First-principles data

Co$_3$NiSi$_8$ (Pm$\bar{3}$m), isolated S solute atom by r2SCAN => heat of solution of S 0.83 eV, heat of solution of S at saturation 1.82 eV, change of volume by one atom of S 1.0 Å³
TaNb3C4 (Cmmm), dilute S solute by r2SCAN => heat of solution of S 0.73 eV, heat of solution of S at saturation 2.11 eV, change of volume by one atom of S 10.5 Å³
Ta$_5$B$_6$ (Cmmm), isolated S solute atom by r2SCAN => heat of solution of S 2.80 eV, heat of solution of S at saturation 4.14 eV, change of volume by one atom of S 1.7 Å³